First-principles data

adsorbed Ir cluster of size n = 2 on Si(111) whose top Si atoms each carry one H, putative ground state, reactive adsorption included by rev-vdW-DF2 (remark: the same calculation in r2SCAN+rVV10 missed its lab check; it reacts with the surface, and a lower structure may well be missing) → cluster binding energy per atom vs. separated adatoms on the surface (positive = bound) 0.65 eV, excess energy per atom relative to the bulk metal 1.71 eV, average energy per atom needed to remove all atoms of the cluster from the surface to vacuum as free atoms 6.00 eV
a 3-atom Ag cluster on TiN(111), with a full layer of NH in the places of the next N, lowest form found, unreacted with the surface by r²SCAN+rVV10 (remark: this method missed its lab check; an idealized termination) → cluster binding energy per atom vs. separated adatoms on the surface (positive = bound) 0.87 eV, detachment energy of one atom to an isolated adatom 1.19 eV, excess energy per atom relative to the bulk metal 1.63 eV, average energy per atom needed to remove all atoms of the cluster from the surface to vacuum as free atoms 1.54 eV
2-atom Ti cluster on α-cristobalite SiO2(101) with 4.9 F per 100 Å², lowest-energy geometry found, no chemical reaction with the support by HSE06+D3(BJ)//r²SCAN+rVV10 (remark: the same calculation in r2SCAN+rVV10 missed its lab check; rests on an intact structure that is metastable against reacting with the surface; the flat form isn't level) → cluster binding energy per atom vs. separated adatoms on the surface (positive = bound) 1.24 eV, detachment energy of one atom to an isolated adatom 2.48 eV, average energy per atom needed to remove all atoms of the cluster from the surface to vacuum as free atoms 1.61 eV